First-principles data

PBEsol ΔSCF on r2SCAN+rVV10 geometries gives a surface Ru atom (bonded to H and 9 Ru, and to C of the adsorbate; 0.1 Å above the adsorbate-free surface's top heavy atom; one of 4 alike) beside reacted HfCp2Me2 (split into C11H13Hf (on Ru) and CH3 (on Ru)) on clean Ru(0001) (coverage 0.99 × 10¹⁴ cm⁻²) (remark: its lab check passed, but had no case like this; other products may be lower) an E_B(Ru 3d5/2) (E_F = 0, calibrated to one experimental line) of 279.75 eV and a binding energy offset of the ruthenium 3d5/2 photoemission peak from the substrate's own peak of -0.24 eV.